Simulation summary

At the r²SCAN level, the (11-2) surface of Ca2Mg(BO3)2 in C2/m shows an ionization potential (IP) of 5.52 eV.

According to r2SCAN+rVV10, SrEuAs2 in P-62m has a calculated density of 5.52 g/cm³, an E_hull (compound itself excluded from the hull) of 9 meV/atom, an atomization energy per atom of 3.94 eV/atom and a density of states at the Fermi energy of 0.69 per eV per atom.

At the r2SCAN+D4 level, BiSb3Te6 in R-3m shows a bulk modulus B0 of 28 GPa. Measurements on Bi0.5Sb1.5Te3 (alloy, R-3m) find a bulk modulus of 43.7 GPa (initial sample before powdering, 4 mass% excess Te, ultrasonic).

According to vdW-DF3-opt2, Sr4Te3 in R-3m has an interlayer sliding barrier of 3.22 meV/Å² and a sliding barrier ΔE_slide (larger value if there are two inequivalent gaps) of 3.22 meV/Å².

According to r2SCAN+rVV10, the (100) surface of ScO (scandium(II) oxide) in Fm-3m has a surface energy of 1.31 J/m2.

According to r2SCAN+rVV10, the (110) surface of chalcopyrite LISe in I-42d has an electron affinity at the semilocal level of 4.08 eV and a semilocal IP of 6.30 eV.

At the r²SCAN level, the (011) surface of orthorhombic palladium monosilicide shows a CO adsorption energy (r2SCAN) of -0.667 eV.

According to r2SCAN+rVV10, La2MgAl3 in R-3m has a shear modulus of 44 GPa and a tensile modulus of 106 GPa.

According to r²SCAN, Cr in dilute solid solution in TiTa2C2 in C2/c has a heat of solution of chromium on the tantalum sublattice of 0.95 eV, a ΔH_sol(Cr on Ta site) at saturation of 0.95 eV and a misfit volume of substitutional chromium on the tantalum sublattice of -3.5 Å³.

At the HSE06 level, CaGa10O16 in R3m shows a calculated VBM–CBM gap of 3.71 eV.

According to r2SCAN+rVV10, the (001) surface of RbNdTe4 in P4/nbm (remark: 4f levels left out) has an electron affinity at the semilocal level of 1.09 eV and a semilocal IP of 1.53 eV.

At the r²SCAN level, UWC2 in Pnma shows a calculated density of 14.58 g/cm³, an E_hull (compound itself excluded from the hull) of -161 meV/atom, an atomization energy per atom of 7.54 eV/atom and a density of states at the Fermi energy of 0.56 per eV per atom.

According to r2SCAN, against HSE06's band edges, Ge at the P position in chalcopyrite BeSnP2 has an acceptor level above the VBM of 0.59 eV and a depth of the defect's deepest level from the nearer band edge of 0.59 eV.

At the r²SCAN level, LuNiGa2 in Cmcm shows a calculated density of 9.55 g/cm³, an E_hull (compound itself excluded from the hull) of -43 meV/atom, an atomization energy per atom of 4.35 eV/atom and a density of states at the Fermi energy of 0.33 per eV per atom.

At the r²SCAN level, cubic Laves phase ScFe2 shows a calculated density of 5.96 g/cm³, an E_hull (compound itself excluded from the hull) of -76 meV/atom, an atomization energy per atom of 4.62 eV/atom and a density of states at the Fermi energy of 0.63 per eV per atom.

At the r²SCAN level, a dilute Ga solute in NbGe in P213 shows a solution energy of Ga of 0.39 eV, a solution enthalpy ΔH_sol of Ga at the solid solubility limit of 0.57 eV, a relaxation volume of the Ga solute of 0.4 Å³ and an enthalpy of solution at saturation relative to that from the pure element of 0.18 eV.

According to r²SCAN, CaMn3Al9 in C2/m has an elongation of the Wulff polyhedron of 1.07, a flatness of the minimum-surface-energy crystal shape of 1.02, an area fraction of the dominant facet family in the Wulff shape of 30 %, an average surface energy of the equilibrium crystal shape of 1.30 J/m2, an energy of formation for a particle 5 nanometres in size of -0.105 eV/atom and a sphericity of the equilibrium crystal shape of 0.95.

According to r²SCAN, interstitial He in Ta5AuS in F-43m has a He–host binding energy for a single guest atom of -1.03 eV, an excess volume of the cell with one added He atom over the pristine cell of 3.4 Å³ and a M_tot(host cell + one He atom) − M_tot(host cell) of 0.00 μB.

At the r²SCAN level, a neutral vacancy on the S sublattice in Rb3AsS4 (rubidium thioarsenate) in Pnma (at the S-rich extreme) shows an E_f of 0.95 eV.

According to HSEsol, Mg15HgSn16As16P16 in C2 has a volume of 25.7 Å^3/atom.

According to HSE06 with spin-orbit coupling where it matters, over all directions, CaY2O4 in Fd-3m has an electron effective mass m* of 0.51 mₑ.

At the r²SCAN level, Cu2MgSiTe4 in I-42m shows an ε_elec from r2SCAN of 9.25.

At the HSE06 level, MgSiTeO6 in P-31c shows a heat of formation of -2.00 eV/atom.

According to r²SCAN, the (001) surface of Rh6AgGa5 in Cmmm has a workfunction of 4.15 eV.